Simulation summary

C₂H₂ adsorbate on the Al/Sc-terminated Al₃Sc(111) facet; detailed balance with unit sticking on optB88-vdW//rev-vdW-DF2 (remark: the same calculation in rev-vdW-DF2 missed its lab check on binding energies); log10 of the desorption rate constant in s⁻¹ (200 °C): -7.7; log10 of the desorption rate constant in s⁻¹ (300 °C): -3.5; log10 of the desorption rate constant in s⁻¹ (400 °C): -0.5
bare W(110), ordered monolayer of the thiol C12H10S (R-SH → RS* + ½ H2, R = biphenyl-4-yl), 4.72 molecules per nm², 2 per cell; rev-vdW-DF2 (remark: this kind of calculation missed its lab check; such changes were mostly too negative); change in work function on coating: -1.94 eV
isolated neutral Ga–Au atom pair, lowest-energy electronic solution found, vs. two non-interacting atoms; scalar-relativistic r²SCAN (remark: not checked against measurements); interaction energy (0.35 Å apart): 8480.0 eV; interaction energy (0.4 Å apart): 5800.4 eV; interaction energy (0.45 Å apart): 4095.8 eV; interaction energy (0.5 Å apart): 2939.2 eV; interaction energy (0.6 Å apart): 1540.8 eV; interaction energy (0.7 Å apart): 855.4 eV
HF-adsorbed anatase TiO₂(101) (5.2 HF/nm², initially bare), lateral cell area of 1.16 nm²; r²SCAN+rVV10 (remark: from a provisional projection); mean H-O ICOHP (added H bonded to 1 O): -9.33 eV; mean H-O bond order ICOBI (added H bonded to 1 O): 0.78
Si(100)-(2×1) with one H on each dimer atom and adsorbed CF₂, adsorbed as the whole molecule, 0.85 per square nanometre; r²SCAN+rVV10 (remark: at best metastable, as a reacted form is lower in r2SCAN+rVV10); shortest nonbonded distance from adsorbate F to surface H: 2.70 Å; largest change in C-F bond length on adsorption: -0.001 Å
wurtzite GaN with Zn on 25% of the cation sites and Hf on 25% of the cation sites, stress-free, one quasi-random Ga24Zn12Hf12N48 cell, uniform polarization reversal through the layered hexagonal structure; DFT-LDA (remark: the same calculation in r2SCAN+rVV10 missed its lab check; real films switch at far lower fields); intrinsic coercive field from the path's steepest slope (forward): 17.0 MV/cm; intrinsic coercive field from the path's steepest slope (backward): 18.0 MV/cm
C diffusion along the Σ5(210)[001] STGB in fcc Rh; DFT (PBEsol) (remark: the same calculation in r2SCAN missed its lab check); activation energy including any defect formation (along [001]): 1.32 eV; activation energy including any defect formation (along [1-20]): 1.60 eV; activation energy in the easiest direction minus the bulk's: -0.50 eV; activation energy in the easiest direction minus the bulk's, plus the segregation energy: -1.58 eV
SiBr₂CH₃* → SiBrCH₃* + Br* on Mo(110); harmonic transition-state theory on optB88-vdW//rev-vdW-DF2 (remark: the same calculation in rev-vdW-DF2 missed its lab check on barriers; a reactant or product has no intact minimum; further bonds break past the saddle); log10 of the forward rate constant in s⁻¹ (200 °C): 11.1; log10 of the forward rate constant in s⁻¹ (300 °C): 11.3; log10 of the forward rate constant in s⁻¹ (400 °C): 11.5
AlN(0001), with NH2 on three in four of the top Al atoms and NH3 on the rest, reaction N-H* + MoO2Cl2 → N-MoO2Cl* + HCl, 1.00 nm² cell, gas at 10 Pa; transition-state theory on ωB97M-V//r²SCAN+rVV10 (remark: r2SCAN+rVV10 missed its lab check on sticking probabilities; a higher saddle may lie on the way; a lower path may exist; other bonds change too; the polar slab has an unscreened field; the saddle may be that of another motion); log10 of the reaction probability per collision (250 °C): -6.6
wurtzite GaN [No. 186], N self-interstitial, total spin moment of 1 μB in the +2 charge state and 2 μB in the +1 charge state; r2SCAN meta-GGA (remark: one charge would lose its carrier to a band); mass-weighted displacement ΔQ between the charge states (+2/+1): 2.05 amu^½ Å; largest displacement of an atom between the charge states (+2/+1): 0.16 Å
fluorinated rutile SnO2(110), with 9.3 F per nm², ligand transfer F* + AlCl(CH3)2 → CH3* + AlFCl(CH3), which hands CH3 to a top Sn atom (originally bonded to 5 O and 1 F), 1.29 nm² cell; HSE06-D3(BJ)//r²SCAN+rVV10 (remark: r2SCAN+rVV10 missed its lab check on barriers; a barrierless path may exist; a higher saddle may lie on the way; a lower path may exist; much of the barrier may be the way back from a partly reacted state; other bonds change too; sensitive to the slab's thickness; the path was followed in a higher electronic state); transition-state energy (relative to the separated reactants): -0.02 eV; reverse barrier (from the adsorbed products): 1.96 eV
hydrogenated amorphous SiCN with 39 atomic percent hydrogen (simulated as Si₃₆N₂₂C₂₈H₅₄), reaction Si-H + HCl → Si-Cl + H2 of one molecule with one Si-H bond, single typical site, bond length 1.5 Å, target Si coordination: 1 H, 1 N, 2 C, leaving H coordination: 1 Si; r²SCAN+rVV10 (remark: not checked against measurements; the glass is a bond-switching model); energy of the molecule beside the bond before it reacts (relative to the free gas and the empty glass): -0.45 eV
bare Ru(0001) slab, tricarbonyl(trimethylenemethane)ruthenium adsorbed on a full inhibitor layer of thiophene (bound by thiophene → C4H4S*; 2.5 per nm²), less one molecule per cell,, lateral cell area: 1.57 nm²; transition-state theory on rev-vdW-DF2//r²SCAN+rVV10 (remark: not checked against measurements; it binds more strongly between the inhibitors; with estimated vibrations); Arrhenius activation energy of molecular desorption (250 °C): 0.56 eV; log10 of the rate constant of molecular desorption in s⁻¹ (150 °C): 10.9; log10 of the rate constant of molecular desorption in s⁻¹ (250 °C): 12.2; log10 of the rate constant of molecular desorption in s⁻¹ (350 °C): 13.0
(101̄0) surface of fluorinated wurtzite-type ZnO, 11.9 F atoms/nm², reaction Zn* + 2 F* + 2 H2(g) → Zn vacancy + ZnH2(g) + 2 HF(g) at a top Zn atom (originally bonded to 4 F and 1 O), lateral cell area of 1.34 nm²; HSE06-D3(BJ)//r²SCAN+rVV10 (remark: r2SCAN+rVV10 missed its lab check on which materials etch; the surface is metastable, as it has a lower form); overall reaction energy per atom removed: 3.38 eV
amorphous HfF4, reaction HfCl* + F* + HCl(g) → HfCl2* + HF(g) at a top Hf atom (originally bonded to 6 F), 1.39 nm² cell; RPBE//r²SCAN+rVV10 (remark: not checked against measurements; one site of one small amorphous model); reaction energy of the ligand's uptake: 0.41 eV
reaction 4 RuCp2(g) + 26 Al(CH3)2Cl(g) → Ru4Al13(s) + 13 Al(CH3)Cl2(g) + 20 C2H2(g) + 39 CH3(g); CCSD(T) with measured sublimation enthalpies and rev-vdW-DF2's formation energy of the solid; reaction enthalpy at 298 K: 97.95 eV
amorphous SiO₂ with 4.1×10¹⁴ OH/cm², reaction O-H* + AlMe2(OiPr) → O-AlMe2* + iPrOH (AlMe2(OiPr) = isopropoxodimethylaluminium) at a full inhibitor layer of (dimethylamino)trimethylsilane (bound by SiMe3(NMe2) + H* → SiC3H9* + C2H7N; 2.8 per nm²), less one molecule per cell,, surface cell area 1.45 nm², p = 10 Pa; transition-state theory on ωB97M-V//r²SCAN+rVV10 (remark: not checked against measurements; from a constrained structure, not a true saddle; one patch of a glass that a learned potential made; the slab has a lower form; the true top may be higher; with estimated vibrations); log10 of the net rate per site in s⁻¹, ignoring competing reactions (150 °C): 4.4; log10 of the net rate per site in s⁻¹, ignoring competing reactions (250 °C): 4.2; log10 of the net rate per site in s⁻¹, ignoring competing reactions (350 °C): 3.7
a-InGaZnO₄ cooled at a rate of 270 × 10¹² K/s, O atom (bonded to 1 Ga and 2 Zn; 3.35 Å from the defect) at an O vacancy (charge +2; the missing O was bonded to 2 In and 1 Ga; nearest metals Ga at 2.1 Å, In at 2.4 Å, In at 2.8 Å, Ga at 3.5 Å and In at 3.8 Å); r2SCAN meta-GGA (remark: not checked against measurements; a learned potential made the glass; includes a lasting rearrangement of the glass; without the cell's charged background, about 0.2 eV higher per unit of positive charge; with the core hole its sign may differ); initial-state O 1s binding-energy shift (relative to its element's mean in the defect-free film): 0.07 eV; initial-state O 1s binding-energy shift (relative to the same atom without the defect): 0.47 eV
Pt [Fm-3m], cleavage through a sheet of Si on Pt sites in the (111) plane, 3.72 Si per nm² or 1 per 4 primitive cells of the plane, neutral cell, cut between atomic planes 2.27 Å apart; r²SCAN+rVV10 on r²SCAN geometries (remark: not checked against measurements); change in the rigid work of separation per Si atom (from the pure crystal's): 0.18 eV; peak traction (in rigid separation, estimated at r2SCAN's peak opening): 30.6 GPa; relative change in the peak traction (from the pure crystal's, estimated at r2SCAN's peak opening): 2.6 %
AlNi [No. 221], step (edge ∥ [010]) on the (100) surface (Al termination), unreconstructed single-layer step, vicinal (401) surface, terrace width 11.4 Å, second most stable edge termination in PBEsol at mid-range chemical potentials, lowest-coordinated atom Al (CN 6), 0.5 excess Al atoms per period relative to bulk and terraces; DFT (PBEsol) (remark: may include a rearrangement that the flat terrace's cell can't make); lowering of the step energy by relaxation (per period): 180 meV
the gas-phase reaction GeCl → Ge + Cl; PBE0-D3(BJ); Ge-Cl distance to the leaving ligand in the reactant: 2.172 Å; total Wiberg-Mayer bond order to the leaving ligand: 1.15; relaxed force constant of the bond that breaks: 225 N/m; Bader charge on the leaving ligand in the reactant: -0.58 e; electronic dissociation energy to unrelaxed fragments: 400 kJ/mol
electron-induced cleavage of a free AlCl₃(C₂H₄) molecule into neutral AlCl₃, the C₂H₄⁺ fragment ion and 2 outgoing electrons; B2GP-PLYP-D3(BJ)//ωB97X-D3(BJ) (remark: not checked against measurements); thermochemical threshold energy at 0 K: 10.82 eV
substrate-free ZrO₂ film with a thickness of 8 cation layers, cut parallel to the (101) plane of the polar Pca21 crystal, polar c axis, coverage of 4 H₂O per 37 Å² on each face; one-shot HSE06 on r²SCAN+rVV10 orbitals and geometries (remark: the same calculation in r2SCAN+rVV10 missed its lab check; includes the effect of the field from its faces' net charge; it may have no barrier to the lower form; only metastable); energy change from the bare film (per H2O taken up, negative if favorable): -1.162 eV
the gas-phase dissociative electron attachment e⁻ + MoCl2(OMe) → MoCl(OMe) + Cl⁻; ωB97M-V//ωB97X-D3(BJ) (remark: not checked against measurements); thermochemical threshold energy at 0 K: 0.64 eV